DFT results

crystal	symmetry	system	method	result
cubic BaFeO3	Pm-3m	-1.5% (001) biaxial strain	DFT-HSE06	lowest optical phonon at the zone centre (negative if imaginary) 71.16 cm⁻¹
tetragonal CoPt5	P4/mmm	-	DFT (LDA)	magnetic moment 0.45 μB per atom